First-principles data

[r2SCAN meta-GGA] Zr₃S₄Se₂ (space group P3̄m1): theoretical minimum direct energy gap = 0.925 eV
[DFT (PBEsol)] MgCdTe₂ (space group P3m1): theoretical minimum direct energy gap = 1.306 eV